- MgY2Al (P4/mmm): PBEsol density of states within about 0.4 eV of the Fermi level 0.733 states/eV per atom
- Hf4NbC5 (R-3m), B substituting for C (site 3 of 3), 1 in 20: HSE06 density of states within about 0.4 eV of the Fermi level 0.158 states/eV per atom
- LaYGa2Al2 (No. 164), neutral lanthanum vacancy defect, simulation box of 24 atoms: r2SCAN+D3(BJ) density of states within about 0.4 eV of the Fermi level 0.534 states/eV per atom
- Ta3IrRh2 (No. 123): r2SCAN+SOC density of states within about 0.4 eV of the Fermi level 0.746 states/eV per atom
- Hf2Nb4CN5 (No. 156), neutral nitrogen antisite on the carbon site, simulation box of 48 atoms: r2SCAN density of states within about 0.4 eV of the Fermi level 0.288 states/eV per atom
- TiMo2NbTe8 (No. 25): rev-vdW-DF2 density of states within about 0.4 eV of the Fermi level 0.689 states/eV per atom
- Fe3CoNi4 (No. 160), substitutional copper impurity at the nickel site (site 3 of 4), 6.25% Cu doping: PBEsol density of states within about 0.4 eV of the Fermi level 1.337 states/eV per atom, spin polarisation near the Fermi level -20.18 %, net spin moment of the cell 39.3 μB, largest spin moment on one atom 2.446 μB
- IrAgCu6 (P4/mmm): r2SCAN density of states within about 0.4 eV of the Fermi level 0.563 states/eV per atom
- In3GaPSb3 (No. 160): r2SCAN density of states within about 0.4 eV of the Fermi level 0.047 states/eV per atom
- HfSi (No. 225): sX-LDA density of states within about 0.4 eV of the Fermi level 0.226 states/eV per atom
- 1T-TiSe2 (P-3m1), Nb substituting for Ti, 1 in 9: HSE06+D3(BJ) density of states within about 0.4 eV of the Fermi level 0.232 states/eV per atom
- NbWMo2Te8 (No. 6), substitutional selenium impurity at the tellurium site (site 7 of 8), substitution level 1/32: rVV10 density of states within about 0.4 eV of the Fermi level 0.404 states/eV per atom
- Ni2SnSb (P-6m2): r2SCAN+rVV10 density of states within about 0.4 eV of the Fermi level 0.460 states/eV per atom
- YScSe2 (R-3m), Te substituting for Se, 1 in 14: r2SCAN+D3(BJ)-ATM density of states within about 0.4 eV of the Fermi level 0.542 states/eV per atom
- PtPd6Ag (No. 123): SOGGA11 density of states within about 0.4 eV of the Fermi level 1.478 states/eV per atom
- Ba4PtPd2 (I-42d): PBEsol density of states within about 0.4 eV of the Fermi level 0.533 states/eV per atom
- Mg2Sc2Ir4B (No. 139), substitutional carbon impurity at the boron site, substitution level 1/4: PBEsol density of states within about 0.4 eV of the Fermi level 0.311 states/eV per atom
- Pd7SnSb2 (No. 139), neutral palladium vacancy defect (10-fold site), simulation box of 30 atoms: r2SCAN density of states within about 0.4 eV of the Fermi level 0.378 states/eV per atom
- Sc4IrCo2 (R-3m), Zn substituting for Co, 1 in 8: LDA density of states within about 0.4 eV of the Fermi level 0.598 states/eV per atom
- MnFe6Ni7 (No. 123): PBEsol density of states within about 0.4 eV of the Fermi level 0.954 states/eV per atom, spin polarisation near the Fermi level -3.85 %, shear modulus (Hill average) 109.0 GPa, Young's modulus (Hill average) 279.1 GPa, elastic constant C11 406.4 GPa, elastic constant C12 50.39 GPa
- V2Al3 (No. 12), substitutional germanium impurity at the aluminum site (14-fold site), 16.7% Ge doping: LDA (remark: doubtful: the average over energy may be far from the value at the Fermi level itself, and can even change the other way) density of states within about 0.4 eV of the Fermi level 0.531 states/eV per atom
- CaCrNiP2 (No. 22): WC density of states within about 0.4 eV of the Fermi level 0.621 states/eV per atom
- BaAuIn3 (Fmm2): vdW-DF2 density of states within about 0.4 eV of the Fermi level 0.440 states/eV per atom
- Sr2Pd5Au5 (Pmmm), Ba substituting for Sr (next to 6 Au and 12 Pd), 1 in 4: HSE06 density of states within about 0.4 eV of the Fermi level 0.238 states/eV per atom
- Mg6GaO8 (No. 225): LDA density of states within about 0.4 eV of the Fermi level 0.549 states/eV per atom
- cubic BaNbO3, substitutional yttrium impurity at the barium site, substitution level 1/8: PBEsol (remark: doubtful) density of states within about 0.4 eV of the Fermi level 0.294 states/eV per atom
- Au4Ag3Al (P4/mmm): r2SCAN density of states within about 0.4 eV of the Fermi level 0.259 states/eV per atom
- TaW4S9Te (No. 160), neutral sulfur vacancy defect (site 6 of 9), simulation box of 45 atoms: r2SCAN density of states within about 0.4 eV of the Fermi level 0.101 states/eV per atom
- Co7Al (Fm-3m), neutral B interstitial, 32-atom cell: PBEsol density of states within about 0.4 eV of the Fermi level 1.324 states/eV per atom, spin polarisation near the Fermi level -41.95 %, largest spin moment on one atom 1.444 μB
- TiMo2Mn (No. 216), substitutional nickel impurity at the manganese site, substitution level 1/8: HISS density of states within about 0.4 eV of the Fermi level 0.561 states/eV per atom
- Ti2InGa (No. 123), neutral interstitial oxygen, simulation box of 32 atoms: r2SCAN+D3(BJ)-ATM density of states within about 0.4 eV of the Fermi level 0.648 states/eV per atom
- Ca3Ag2Al9 (No. 12), substitutional mercury impurity at the aluminum site (8-fold site), substitution level 1/18: LDA density of states within about 0.4 eV of the Fermi level 0.282 states/eV per atom